When the AlH(CH3)2* fragmentation step giving AlH(CH3)* + CH3* on an IrAl(110) slab with an Al/Ir mixed termination is calculated with rev-vdW-DF2 (remark: this method missed its lab check; it probably has a faster way to split), the E_TS − E(gas-phase reactant) is -2.49 eV.
When (cyclopentadienyl)tris(dimethylamido)hafnium adsorbed on bare C54-TiSi2(001) (1.57 nm² cell) is calculated with r²SCAN+rVV10 (remark: the adsorbed molecule has a nearly broken bond; the slab has a lower form), the nearest-neighbour distance from the molecule's Hf to surface Si is 2.68 angstrom, the nearest-neighbour distance from the molecule's N to surface Ti is 2.13 angstrom, the nearest-neighbour distance from the molecule's C to surface Ti is 2.49 angstrom, the relative lengthening of the molecule's most elongated Hf-C bond upon adsorption is 63 % and the total Bader charge of the adsorbed molecule is -0.53 e.
When Cu(vtms) adsorbed on Cu(111) (vtms: vinyltrimethylsilane, SiC5H12) is calculated with r²SCAN+rVV10//rev-vdW-DF2 (remark: the same calculation in rev-vdW-DF2 missed its lab check), the reaction energy to form it from solid copper and gaseous CH4, SiH4 and H2 is 2.81 eV.
We ran B3LYP-D4/C-PCM with no outer waters on water-solvated C5H9NO2 (singlet, protonated at amine N; ligand, in any protonation state: L-prolinate) and found that its internuclear distance between the most positively charged H and the N bonded to it is 1.026 angstrom and its zero point energy E_ZP is 382.3 kJ mol⁻¹.